Calculated properties

At the r²SCAN level, AgCu2AsSe2S2 (Fmm2) shows a lattice constant a of 8.012 Å, a unit-cell parameter b of 7.999 Å, a lattice parameter c of 10.49 Å, a D_calc of 5.253 g/cm³, a mean nearest-neighbour distance of 2.330 Å and a mean interatomic distance between sulfur and its 4 nearest neighbouring atoms of 2.341 Å.
At the r²SCAN level, Ta4NbC4 (001) (I4/m) (4.4 Å thick) shows an E_vac − EF of 3.42 eV.
According to HSE06, Pt4NiAg (101) (P4/mmm) (10.7 Å thick) (remark: doubtful: it includes the strain energy of another functional's geometry) has a surface energy σ of 1.52 J/m2.
According to PBEsol, cesium incorporated on the rubidium sublattice in RbBaBr3 (Pmmn) (1-in-6 replacement) has a substitution energy E_sub of -0.17 eV.
At the PBEsol level, a neutral vacancy on the vanadium sublattice in VPd2NiGe2 (P-4m2) (supercell of 24 atoms) shows an electronic DOS in a window of about ±0.4 eV centered on the Fermi energy of 0.769 states/eV per atom, a spin polarisation in the vicinity of the Fermi level of 1.69 %, a net spin magnetisation per cell of 5.497 μB and a largest on-site spin moment of 1.672 μB.
According to HSE06, Y2Pt4InGa (P-3m1) has an elastic stiffness coefficient c33 of 182.1 GPa, an elastic stiffness coefficient c44 of 47.90 GPa and a Poisson's ratio (Voigt–Reuss–Hill average) of 0.367.
According to PBEsol, PbSnPo2 (R-3m) has a bulk elastic modulus of 43 GPa.
According to HSE06, a neutral vacancy on the silicon sublattice (site 4 of 5) in HfCo2NiSi5 (P3m1) (36-site supercell, all Δμ = 0 relative to the elemental phases) (remark: doubtful: it includes the strain energy of another functional's geometry) has a formation energy of 2.67 eV.